Calculated properties

- V_O–H complex near the a-ZrO2/a-Al2O3 interface, z = 5.2 Å into amorphous Al2O3, with z = 0 at interface 1: HSE06 (remark: one site in one model; a metastable level; includes a wider rearrangement of the stack; its depth differs with its charge; this method missed its lab check) transition level above valence band of amorphous ZrO2 (0/-1) 4.00 eV